A15 Nb3Rh, Mo incorporated on the Rh sublattice (Mo_Rh), 1 in every 8 substituted / HSE06 (remark: doubtful) / substitution energy: 1.4 eV
Fe-Ga-Al compound FeGa2Al6 in P-62m, (10-10) surface plane, 12.1 Å thick film / LDA / magnetic moment: 0.1 μB/atom
Mg2AuAg in P4/mmm, neutral N interstitial, 32-atom cell / PBEsol / density of states within about 0.4 eV of the Fermi level: 0.289 states/eV per atom
orthorhombic calcium titanium trioxide, Bi incorporated on the Ti sublattice (Bi_Ti), 1 in every 8 substituted / r²SCAN+D3(BJ) (remark: doubtful: the moment doesn't fit the electron count, so bands are partly filled on this k-mesh) / net spin moment of the cell: 0.778 μB / largest spin moment on one atom: 0.128 μB
scandium rhodium boride (Sc2Rh6B) in Fm-3m, neutral antisite Sc on the Rh sublattice (Sc_Rh), 36-atom supercell, elemental reference states / PET-OMAD-S (machine-learned potential) / formation energy: -0.3 eV
GaAl6P3As4 in Imm2, neutral Al vacancy (site 1 of 6), 28-atom cell / HSE06 / calculated widest gap near the Fermi level: 1.133 eV / calculated gap between filled and empty levels: 0.000 eV
strontium niobium nitride (Sr2NbN3) in C2/c, (001) surface plane, 12.5 Å thick film / HSE06 / surface energy: 0.9 J/m2
Zr2PdGe2 in C2/m, neutral Zr vacancy (15-fold site), 30-atom cell, from the pure elements / PET-MAD-S 1.6 (machine-learned potential) / formation energy: 3.5 eV
Y-Cu-Zn compound Y3Cu2Zn4, thin film exposing the (001) face, film thickness ~8 Å, plane indexed on the ordered lattice / r2SCAN / density of states within about 0.2 eV of the Fermi level: 0.922 states/eV per atom
lanthanum vanadium nickel phosphide (LaVNiP2) in I-4m2, (100) surface plane, 7.6 Å thick film / PET-OMat-S (machine-learned potential) / surface energy: 1.2 J/m2
Hf-Pd-Sn compound HfPd9Sn2 in P4/mmm, As incorporated on the Sn sublattice (As_Sn), 1 in every 4 substituted / revTPSS (remark: doubtful: it includes the strain energy of another functional's geometry) / substitution energy: 1.6 eV
nickel titanium silicide (Ni6TiSi4) in P-6m2 / PBEsol / volume: 12 Å³/atom
La4RuIr in Cmmm, (100) surface, 4.7 Å film / PBEsol / work function: 2.9 eV
Ta-Al compound Ta4Al5 in I4/mmm, neutral Al vacancy defect (Vac_Al) (next to 8 Al and 4 Ta), 27 atoms per supercell / HSE12s / density of states within about 0.4 eV of the Fermi level: 0.332 states/eV per atom
La2Nb2O5S2 in I4/mmm, N incorporated on the O sublattice (N_O) (4-fold site), with 10% nitrogen / PBEsol / density of states within about 0.4 eV of the Fermi level: 0.314 states/eV per atom
TiSiC2 in P3m1, (11-20) surface plane, 4.9 Å thick film / r2SCAN / electron affinity: 3.7 eV